compound, system, theory, peak restoring force on the AlF2 group [eV/Å], AlF2 height relative to its initial position at maximum force [Å], outgoing polar angle θ_out of AlF2 at the point of escape [degrees], E∥ of AlF2 as it clears the surface [eV], internal kinetic energy of AlF2 at the moment of escape [eV], E_kin of the slab at the instant the ejected AlF2 clears the surface [eV]
"fluorinated α-Al2O3(0001), with 15.3 bridging F per nm², then modified (O replaced by 2 F: 1.5 per nm²)", "recoil ejection of AlF2 from the surface, single 11.42 eV recoil event, entire AlF2 fragment knocked perpendicularly away from the surface, initially held by 3 Al–F bonds with its Al atom 1.10 Å lower than the highest atom, lateral cell area 1.37 nm², 0 K", r²SCAN molecular dynamics, 4.51, 0.860, 8, 0.04, 0.26, 0.39